First-principles data

H-terminated 4H-SiC(0001) (one H per top Si) with 9.2 H per nm² replaced by Br, 0.98 nm² supercell by r²SCAN+rVV10 (remark: a rebuilt layer, which a real surface needn't reach; on the hexagonally stacked one of this polytype's two terraces) → mean net atomic charge (Bader) before modification, surface Si that gains 1 added Br neighbors 2.87 e, mean net atomic charge (Bader) after modification, surface Si with 1 added Br neighbours 2.85 e, ⟨d(Si–C)⟩ of the intact back bonds before modification for surface Si bonded to 1 of the added Br atoms 1.879 Å, mean Si–C back-bond length after modification, intact back bonds of surface Si bonded to 1 added Br 1.877 Å
initially clean monoclinic WO₃(001) with 0.9 O per nm² each replaced by 2 Br, 1.08 nm² supercell by r²SCAN+rVV10 → mean net atomic charge (Bader) before modification, surface W that gains 1 added Br neighbors 3.12 e, mean net atomic charge (Bader) after modification, surface W with 1 added Br neighbours 3.04 e, ⟨d(W–O)⟩ of the intact back bonds before modification for surface W bonded to 1 of the added Br atoms 1.929 Å, mean W–O back-bond length after modification, intact back bonds of surface W bonded to 1 added Br 1.906 Å
initially bare GaN(10-10), after adsorbing 2.0 HBr per nm², 0.99 nm² cell by r²SCAN+rVV10 → mean net atomic charge (Bader) before modification, surface N that gains 1 added H neighbors -1.59 e, mean net atomic charge (Bader) after modification, surface N with 1 added H neighbours -1.51 e, ⟨d(N–Ga)⟩ of the intact back bonds before modification for surface N bonded to 1 of the added H atoms 1.858 Å, mean N–Ga back-bond length after modification, intact back bonds of surface N bonded to 1 added H 1.934 Å
NbN(100) from a bare start, with 5.2 N per nm² substituted, each by 3 F, 0.78 nm² supercell by r²SCAN+rVV10 (remark: a rebuilt layer, which a real surface needn't reach; the slab may be too thin) → mean net Bader charge before modification, lifted surface Nb atoms bonded to 5 added F atoms 1.81 e, ⟨q_Bader⟩ after modification, lifted surface Nb bonded to 5 added F 2.88 e, average pre-modification Nb–N bond distance over the unbroken backbonds of lifted surface Nb coordinated to 5 added F 2.210 Å, final mean length of the Nb–N back bonds that survive modification, for surface Nb lifted and bonded to 5 added F 2.015 Å
amorphous InGaZnO₄ with 12.0 HCl nm⁻² adsorbed on the clean surface, 1.16 nm² supercell by r²SCAN+rVV10 (remark: a rebuilt layer, which a real surface needn't reach; one patch of a glass that a learned potential made) → mean net Bader charge before modification, lifted surface O atoms bonded to 2 added H atoms -1.25 e, ⟨q_Bader⟩ after modification, lifted surface O bonded to 2 added H -1.22 e, average pre-modification O–Zn bond distance over the unbroken backbonds of lifted surface O coordinated to 2 added H 1.828 Å, final mean length of the O–Zn back bonds that survive modification, for surface O lifted and bonded to 2 added H 2.023 Å
initially bare bixbyite Y2O3(111), after replacing 9.3 O per nm² by S, 1.94 nm² cell by r²SCAN+rVV10 (remark: a rebuilt layer, which a real surface needn't reach) → mean net Bader charge before modification, lifted surface Y atoms bonded to 3 added S atoms 2.19 e, ⟨q_Bader⟩ after modification, lifted surface Y bonded to 3 added S 2.05 e, average pre-modification Y–O bond distance over the unbroken backbonds of lifted surface Y coordinated to 3 added S 2.232 Å, final mean length of the Y–O back bonds that survive modification, for surface Y lifted and bonded to 3 added S 2.054 Å
initially bare tetragonal SrTiO3(001), SrO-ended, after replacing 5.0 O per nm² by 2 Br each, 1.21 nm² cell by r²SCAN+rVV10 (remark: a rebuilt layer, which a real surface needn't reach) → mean net Bader charge before modification, lifted surface Sr atoms bonded to 4 added Br atoms 1.61 e, ⟨q_Bader⟩ after modification, lifted surface Sr bonded to 4 added Br 1.63 e
NH₂/H-terminated AlN(10-10) (NH₂ on every top Al, H on every top N) with 8.6 HCl nm⁻² adsorbed, 0.93 nm² supercell by r²SCAN+rVV10 (remark: a rebuilt layer, which a real surface needn't reach) → mean net atomic charge (Bader) before modification, surface N that gains 1 added H neighbors -2.50 e, mean net atomic charge (Bader) after modification, surface N with 1 added H neighbours -2.09 e, ⟨d(N–Al)⟩ of the intact back bonds before modification for surface N bonded to 1 of the added H atoms 1.886 Å, mean N–Al back-bond length after modification, intact back bonds of surface N bonded to 1 added H 1.882 Å
Ru(10-10) surface carrying 2.2 adsorbed hydrogen atoms per nm², with no termination before adsorption, 0.92 nm² supercell by r²SCAN+rVV10 (remark: its electronic state is in doubt; r2SCAN+rVV10's magnetism here may be an artefact) → mean net atomic charge (Bader) before modification, surface Ru that gains 1 added H neighbors -0.04 e, mean net atomic charge (Bader) after modification, surface Ru with 1 added H neighbours 0.06 e, mean d(Ru–Ru) of intact back bonds, pre-modification, surface Ru receiving 1 added H 2.627 Å, mean d(Ru–Ru) of intact back bonds, post-modification, surface Ru with 1 added H 2.638 Å
12.8 N atoms nm⁻² on initially bare CoSi₂(111) ending in a Si-Co-Si trilayer, 1.10 nm² supercell by r²SCAN+rVV10 (remark: a rebuilt layer, which a real surface needn't reach) → mean net atomic charge (Bader) before modification, surface Si that gains 3 added N neighbors 0.45 e, mean net atomic charge (Bader) after modification, surface Si with 3 added N neighbours 2.54 e, ⟨d(Si–Co)⟩ of the intact back bonds before modification for surface Si bonded to 3 of the added N atoms 2.275 Å, mean Si–Co back-bond length after modification, intact back bonds of surface Si bonded to 3 added N 2.309 Å
hydroxylated (111) surface of MgO bearing 13.1 bridging OH groups per nm², following uptake of 6.6 HCl molecules per nm², 0.92 nm² supercell by r²SCAN+rVV10 (remark: a rebuilt layer, which a real surface needn't reach) → mean net atomic charge (Bader) before modification, surface O that gains 1 added H neighbors -1.58 e, mean net atomic charge (Bader) after modification, surface O with 1 added H neighbours -1.43 e, ⟨d(O–Mg)⟩ of the intact back bonds before modification for surface O bonded to 1 of the added H atoms 2.076 Å, mean O–Mg back-bond length after modification, intact back bonds of surface O bonded to 1 added H 2.176 Å
GaAs(110) slab, initially bare, with F surface coverage of 8.9 atoms per square nanometre, 1.35 nm² supercell by r²SCAN+rVV10 (remark: a rebuilt layer, which a real surface needn't reach) → mean net atomic charge (Bader) before modification, surface Ga that gains 1 added F neighbors 0.71 e, mean net atomic charge (Bader) after modification, surface Ga with 1 added F neighbours 0.98 e, ⟨d(Ga–As)⟩ of the intact back bonds before modification for surface Ga bonded to 1 of the added F atoms 2.445 Å, mean Ga–As back-bond length after modification, intact back bonds of surface Ga bonded to 1 added F 2.433 Å
initially bare Nb(110), after adsorbing 9.8 Br per nm², 0.92 nm² cell by r²SCAN+rVV10 → mean net atomic charge (Bader) before modification, surface Nb that gains 3 added Br neighbors -0.10 e, mean net atomic charge (Bader) after modification, surface Nb with 3 added Br neighbours 0.42 e, mean d(Nb–Nb) of intact back bonds, pre-modification, surface Nb receiving 3 added Br 2.827 Å, mean d(Nb–Nb) of intact back bonds, post-modification, surface Nb with 3 added Br 2.889 Å
Si₀.₅Ge₀.₅(100)-(2×1), each dimer atom carrying one H, after 3.3 HCl per nm² have adsorbed, 1.23 nm² supercell by r²SCAN+rVV10 (remark: a rebuilt layer, which a real surface needn't reach; one random arrangement of the alloy) → mean net atomic charge (Bader) before modification, surface Ge that gains 1 added H neighbors 0.09 e, mean net atomic charge (Bader) after modification, surface Ge with 1 added H neighbours 0.45 e, mean length of the intact back bonds to Ge, Si before the modification (surface Ge bonded to 1 H of the added atoms) 2.412 Å, mean length of the intact back bonds to Ge, Si after the modification (surface Ge bonded to 1 H of the added atoms) 2.385 Å
initially bare surface of amorphous Al₂O₃ with sulfur replacing 5.4 oxygen atoms per square nanometer, 1.11 nm² supercell by r²SCAN+rVV10 (remark: a rebuilt layer, which a real surface needn't reach; one patch of a glass that a learned potential made) → mean net atomic charge (Bader) before modification, surface Al that gains 1 added S neighbors 2.58 e, mean net atomic charge (Bader) after modification, surface Al with 1 added S neighbours 2.54 e, ⟨d(Al–O)⟩ of the intact back bonds before modification for surface Al bonded to 1 of the added S atoms 1.807 Å, mean Al–O back-bond length after modification, intact back bonds of surface Al bonded to 1 added S 1.831 Å
fluorinated anatase TiO2(001), with 4.7 terminal F per nm², after adsorbing 6.2 HF per nm², 1.28 nm² cell by r²SCAN+rVV10 (remark: a rebuilt layer, which a real surface needn't reach) → mean net Bader charge before modification, lifted surface O atoms bonded to 2 added H atoms -1.08 e, ⟨q_Bader⟩ after modification, lifted surface O bonded to 2 added H -1.20 e